Computed values

With r2SCAN+rVV10, we obtain for ordered Ba0.5Ca0.5Cl4 (C2/m) a theoretical density of 2.62 g/cm³ and an E_coh of 3.27 eV per atom.
Calculations on Ni2Po2Cl (I4/mmm) with r2SCAN yield a theoretical density of 8.62 g/cm³, an E_compound − E_competing phases of 183 meV per atom, an E_coh of 3.18 eV per atom and a density of states at the Fermi level of 0.82 per eV per atom.
Calculations on Ba4Bi4I3 (I4/mmm) with optB86b-vdW yield a theoretical density of 6.75 g/cm³ and a density of states at the Fermi level of 0.328 per eV per atom.
With r2SCAN, we obtain for Ta4Ni3H (Amm2) a theoretical density of 14.26 g/cm³, an E_coh of 6.18 eV per atom and a density of states at the Fermi level of 0.653 per eV per atom.
With r2SCAN, we obtain for CeRuN2H (P4/mmm) a theoretical density of 8.23 g/cm³, an E_compound − E_competing phases of 191 meV per atom, an E_coh of 5.12 eV per atom and a density of states at the Fermi level of 0.63 per eV per atom.
With r2SCAN+D4, we obtain for Cd3Ti4S8Cl6 (C2/m) a theoretical density of 3.60 g/cm³ and an E_compound − E_competing phases of 42 meV per atom.
With r2SCAN, we obtain for ordered Cs0.5Rb0.5PbF3 (Pmc21) a theoretical density of 5.81 g/cm³ and an E_coh of 3.93 eV per atom.
With r2SCAN, we obtain for CaMg2SbN (P4/mmm) a theoretical density of 4.00 g/cm³.
With r2SCAN, we obtain for CaHgSn (P63mc) a theoretical density of 7.56 g/cm³, an E_compound − E_competing phases of -43 meV per atom, an E_coh of 2.54 eV per atom and a density of states at the Fermi level of 0.12 per eV per atom.
Calculations on SiOS (I212121) with r2SCAN yield a theoretical density of 2.28 g/cm³, an E_compound − E_competing phases of 110 meV per atom and an E_coh of 5.27 eV per atom.
In experiments on SrNb2O6 (monoclinic, P21/c), the density is 5.11 g/cm³ (298 K). Calculations on SrNb2O6 (P-31m) with r2SCAN yield a theoretical density of 4.73 g/cm³, an E_compound − E_competing phases of 34 meV per atom and an E_coh of 6.62 eV per atom.
Calculations on Nb4C3S (P3m1) with r2SCAN yield a theoretical density of 7.37 g/cm³, an E_coh of 7.22 eV per atom and a density of states at the Fermi level of 0.379 per eV per atom.
Calculations on GePoO4 (P2/c) with r2SCAN yield a theoretical density of 8.23 g/cm³ and an E_coh of 4.29 eV per atom.
Calculations on AlSbI5 (C2) (no spin) with r2SCAN+D4 yield a theoretical density of 4.12 g/cm³.
Calculations on Cs2SiH6 (Fm-3m) with r2SCAN+rVV10 yield a theoretical density of 3.32 g/cm³, an E_compound − E_competing phases of -122 meV per atom and an E_coh of 2.58 eV per atom.
Calculations on Li4PdF2 (P3m1) with r2SCAN yield a theoretical density of 3.65 g/cm³, an E_coh of 3.62 eV per atom and a density of states at the Fermi level of 0.123 per eV per atom.
With PBEsol, we obtain for LiMoO3 (Imm2) a theoretical density of 4.85 g/cm³ and a density of states at the Fermi level of 0.25 per eV per atom.
With r2SCAN+rVV10, we obtain for Na4WO5 (P-1) a theoretical density of 5.05 g/cm³, an E_compound − E_competing phases of -143 meV per atom and an E_coh of 4.92 eV per atom.
With r2SCAN, we obtain for alpha′-Ag3In (Pm-3m) a theoretical density of 9.92 g/cm³, an E_compound − E_competing phases of 13 meV per atom, an E_coh of 2.79 eV per atom and a density of states at the Fermi level of 0.29 per eV per atom.
Calculations on KCd2As2 (I4/mmm) with r2SCAN yield a theoretical density of 5.37 g/cm³, an E_compound − E_competing phases of 70 meV per atom, an E_coh of 2.10 eV per atom and a density of states at the Fermi level of 0.49 per eV per atom.
With r2SCAN, we obtain for CaZn2Al2 (I4/mmm) a theoretical density of 3.93 g/cm³, an E_compound − E_competing phases of -37 meV per atom, an E_coh of 2.78 eV per atom and a density of states at the Fermi level of 0.34 per eV per atom.
In the lab, LaSe (Fm-3m) shows a cohesive energy of 1062 kJ/mol, or 5.503 eV per atom (extrapolated to 0 K from high temperature, Knudsen effusion mass spectrometry). With r2SCAN+rVV10, we obtain for rock-salt LaSe a theoretical density of 6.44 g/cm³, an E_compound − E_competing phases of -128 meV per atom, an E_coh of 5.74 eV per atom and a density of states at the Fermi level of 0.62 per eV per atom.
Experiment gives LaAl (Cmcm) a density of 5.145 g/cm³ (X-ray density). Calculations on LaAl (Pm-3m) with r2SCAN yield a theoretical density of 4.97 g/cm³, an E_coh of 4.14 eV per atom and a density of states at the Fermi level of 0.275 per eV per atom.
With r2SCAN+rVV10, we obtain for La2ZnSb (Fm-3m) a theoretical density of 6.85 g/cm³, an E_coh of 3.96 eV per atom and a density of states at the Fermi level of 0.681 per eV per atom.